Formula & Space group & Case & Method & Remark & Lowest resonant phonon-scattering frequency, sharp or broad, from the scattering phase shifts [THz] \\
\hline
diamond cubic Si & Fd-3m & W on Si's site, neutral, 2 unpaired electrons & PBEsol (partly with r2SCAN force constants) + T-matrix & not checked against measurements; leaves out scattering by the defect's spin or reorientation; from a small supercell, whose images affect the defect strongly & 1.9 \\